## Sc5Co2In4 (Pbam)
r2SCAN results
electric field gradient V_zz at Co: 7.02 ×10²¹ V/m²
asymmetry parameter η of the Co EFG tensor: 0.42
Co quadrupolar coupling constant C_Q (absolute value): 71.3 MHz
highest zero-field quadrupole resonance frequency of the Co nuclei: 15.0 MHz